Computed values

[r2SCAN with HSE06 band edges] Ga3AlP4 (P-43m), Ca on Ga's site, an ordered alloy (remark: this method missed its lab check): (0/1-) thermodynamic transition level above the valence band edge = 0.38 eV, (0/1-) thermodynamic transition level below the conduction band edge = 1.91 eV
[DD-r2SCAN] diamond-cubic germanium (Fd-3m, #227), substitutional nitrogen atom neighboring a substitutional tin atom, N↑ − N↓ equivalent to 0 μB at q = +1 and 1 μB at q = 0 (remark: depends on the cell's size): (1+/0) thermodynamic transition level above the valence band edge = 0.26 eV, (1+/0) thermodynamic transition level below the conduction band edge = 0.44 eV
[DD-RSH-CAM] orthorhombic antimony selenide, arsenic at an interstitial site (remark: a lower state may be missing; a charge may not be stable; this method missed its lab check): (1-/3-) thermodynamic transition level above the valence band edge = 1.27 eV, (1-/3-) thermodynamic transition level below the conduction band edge = 0.11 eV
[DD-r2SCAN] boron nitride (BN) (F-43m, #216), silicon incorporated on the boron sublattice neighboring a nitrogen vacancy defect, most favourable atomic arrangement for each defect charge (remark: not checked against measurements): (2+/1+) thermodynamic transition level above the valence band edge = 2.94 eV, pressure coefficient of the (+2/+1) transition level relative to the valence band maximum = -8 meV/GPa, pressure dependence of the (+2/+1) level depth below E_C, d(E_C − E_T)/dP = 12 meV/GPa
[HSE06 hybrid DFT] α-gallium nitride, cadmium incorporated on the gallium sublattice neighboring zinc incorporated on the gallium sublattice, most favourable atomic arrangement for each defect charge (remark: the pair may not be bound; its two charges lie on unlike sites or axes; not checked against measurements): (1-/2-) thermodynamic transition level above the valence band edge = 1.29 eV, pressure coefficient of the (-1/-2) transition level relative to the valence band maximum = 6 meV/GPa, pressure dependence of the (-1/-2) level depth below E_C, d(E_C − E_T)/dP = 32 meV/GPa
[HSE06 hybrid DFT] MgZn3Se4 (P-43m), Sb on Zn's site, an ordered alloy (remark: the host's gap may be too narrow): (2+/1+) thermodynamic transition level above the valence band edge = 0.45 eV, (2+/1+) thermodynamic transition level below the conduction band edge = 2.19 eV, (1+/0) thermodynamic transition level above the valence band edge = 1.96 eV, (1+/0) thermodynamic transition level below the conduction band edge = 0.68 eV, (0/1-) thermodynamic transition level above the valence band edge = 2.49 eV, (0/1-) thermodynamic transition level below the conduction band edge = 0.15 eV
[r2SCAN meta-GGA] ferroelectric orthorhombic hafnium oxide, aluminum incorporated on the hafnium sublattice neighboring titanium incorporated on the hafnium sublattice, most favourable atomic arrangement for each defect charge (remark: the pair may not be bound; its two charges lie on unlike sites or axes; not checked against measurements): (1-/2-) thermodynamic transition level above the valence band edge = 3.57 eV, pressure coefficient of the (-1/-2) transition level relative to the valence band maximum = 28 meV/GPa, pressure dependence of the (-1/-2) level depth below E_C, d(E_C − E_T)/dP = -17 meV/GPa
[HSE06 hybrid DFT] zinc-blende GaAs (F-43m), Te on As's site next to a vacancy of As, net spin 1 μB at charge +1 and 0 μB at charge 0 (remark: one charge is never the lowest (negative U)): (1+/0) thermodynamic transition level above the valence band edge = 0.36 eV, (1+/0) thermodynamic transition level below the conduction band edge = 0.99 eV
[DD-RSH-CAM] CdMg3Te4 (P-43m, #215), tin incorporated on the tellurium sublattice, ordered alloy (remark: spin-orbit coupling matters here, and is left out): (4+/2+) thermodynamic transition level above the valence band edge = 0.76 eV, (4+/2+) thermodynamic transition level below the conduction band edge = 2.60 eV, (2+/0) thermodynamic transition level above the valence band edge = 1.30 eV, (2+/0) thermodynamic transition level below the conduction band edge = 2.05 eV, (0/1-) thermodynamic transition level above the valence band edge = 2.03 eV, (0/1-) thermodynamic transition level below the conduction band edge = 1.32 eV
[HSE06 hybrid DFT] 4H-silicon carbide (P6_3mc, #186), sulfur incorporated on the carbon sublattice neighboring nitrogen at an interstitial site, C(h) site, total magnetization 1 μ_B (q = 0) and 0 μ_B (q = -1), metastable structure at q = 0 (remark: one charge is never the lowest (negative U)): (0/1-) thermodynamic transition level above the valence band edge = 1.50 eV, (0/1-) thermodynamic transition level below the conduction band edge = 1.64 eV
[HSE06 on r2SCAN geometries] an extra Rh atom in amorphous SiO2 of ordinary density, built by bond switching, mean over cells' lowest sites (remark: not checked against measurements; the glass is a bond-switching model; inside a band): (3+/2+) thermodynamic transition level above the valence band edge = -0.98 eV
[DD-RSH-CAM] MgO2Zn (Pmc2_1, #26), phosphorus incorporated on the oxygen sublattice, chemically ordered alloy, host site 2a with 2 Mg/2 Zn coordination, d_avg = 1.98 Å (remark: the host's gap may be too wide; this method missed its lab check): (0/1-) thermodynamic transition level above the valence band edge = 4.07 eV, (0/1-) thermodynamic transition level below the conduction band edge = 1.67 eV
[HSE06 hybrid DFT] alpha-quartz SiO2 (P3221), P on Si's site next to S on O's site, in its lowest form at each charge (remark: not checked against measurements): (1+/1-) thermodynamic transition level above the valence band edge = 5.58 eV, pressure coefficient of the (+1/-1) transition level relative to the valence band maximum = 85 meV/GPa, pressure dependence of the (+1/-1) level depth below E_C, d(E_C − E_T)/dP = 20 meV/GPa
[HSE06 hybrid DFT] substitutional Lu on the W site in freestanding 2H-WSe2 monolayer (remark: such values missed their lab check): (1-/2-) thermodynamic transition level above the valence band edge = 1.79 eV, (1-/2-) thermodynamic transition level below the conduction band edge = 0.29 eV, ε(-1/-2) − E_vac = -3.69 eV
[HSE06 hybrid DFT] corundum-type gallium oxide, lithium incorporated on the gallium sublattice (remark: the host's gap may be too narrow): (3+/0) thermodynamic transition level above the valence band edge = 0.70 eV, (3+/0) thermodynamic transition level below the conduction band edge = 3.94 eV, (0/2-) thermodynamic transition level above the valence band edge = 1.45 eV, (0/2-) thermodynamic transition level below the conduction band edge = 3.19 eV
[r2SCAN with HSE06 band edges + a polaron self-interaction correction] HfZrO4 (P-1), La on Hf's site, an ordered alloy (remark: less sure for a partly filled d or f shell; a charge may not be stable; the host's gap may be too narrow; this method missed its lab check): (1+/0) thermodynamic transition level above the valence band edge = 0.80 eV, (1+/0) thermodynamic transition level below the conduction band edge = 4.58 eV
[DD-RSH-CAM] luzonite AlAs4Ga3, palladium at an interstitial site, ordered alloy (remark: a lower state may be missing; less sure for a partly filled d or f shell; this method missed its lab check): (1+/0) thermodynamic transition level above the valence band edge = 0.18 eV, (1+/0) thermodynamic transition level below the conduction band edge = 1.71 eV
[rev-vdW-DF2] Nb on Zr's site in free-standing monolayer 1T-ZrSe2 (remark: depends on the cell's size; such values missed their lab check): (0/1-) thermodynamic transition level above the valence band edge = 0.48 eV, (0/1-) thermodynamic transition level below the conduction band edge = -0.03 eV, ε(0/-1) − E_vac = -5.28 eV
[HSE06 on r2SCAN geometries] an extra Ir atom in amorphous Hf2Si2O5N2, mean over cells' lowest sites (remark: not checked against measurements; a learned potential made the glass): (3+/1+) thermodynamic transition level above the valence band edge = 1.35 eV, (1+/0) thermodynamic transition level above the valence band edge = 2.29 eV, (0/1-) thermodynamic transition level above the valence band edge = 2.52 eV
[HSE06 hybrid DFT] zinc-blende cadmium telluride (F-43m, #216), palladium incorporated on the cadmium sublattice, N↑ − N↓ equivalent to 2 μB at q = 0 and 1 μB at q = -1: (0/1-) thermodynamic transition level above the valence band edge = 0.75 eV, (0/1-) thermodynamic transition level below the conduction band edge = 0.77 eV
[HSE06 hybrid DFT] zinc-blende ZnS (F-43m), Sb on Zn's site (remark: a charge may not be stable; the host's gap may be too narrow): (3+/2+) thermodynamic transition level above the valence band edge = 0.22 eV, (3+/2+) thermodynamic transition level below the conduction band edge = 3.16 eV
[DD-r2SCAN] tetragonal SrTiO3 (I4/mcm), Zn on Ti's site, net spin 0 μB at charge 0 and 1 μB at charge -1 (remark: one charge is never the lowest (negative U); depends on the cell's size; may include a distortion of the host itself): (0/1-) thermodynamic transition level above the valence band edge = 1.18 eV, (0/1-) thermodynamic transition level below the conduction band edge = 2.57 eV
[HSE06 hybrid DFT] zircon-type ZrSiO4, nitrogen at an interstitial site (remark: a lower state may be missing; the host's gap may be too narrow; this method missed its lab check): (0/1-) thermodynamic transition level above the valence band edge = 2.97 eV, (0/1-) thermodynamic transition level below the conduction band edge = 3.49 eV
[HSE06 hybrid DFT] (CH2)_Te in free-standing monolayer 2H-MoTe2 (remark: such values missed their lab check): (0/1-) thermodynamic transition level above the valence band edge = 1.37 eV, (0/1-) thermodynamic transition level below the conduction band edge = 0.20 eV, ε(0/-1) − E_vac = -3.85 eV